crystal, space group, functional, O 2p PDOS per atom integrated over occupied states, centre of gravity of the occupied O 2p states with respect to the top of the valence band [eV], Cl 3p PDOS per atom integrated over occupied states, centre of gravity of the occupied Cl 3p states with respect to the top of the valence band [eV]
C16H20Cl2NiO10, #2, r2SCAN+rVV10, 4.8, -4.65, 5.1, -3.17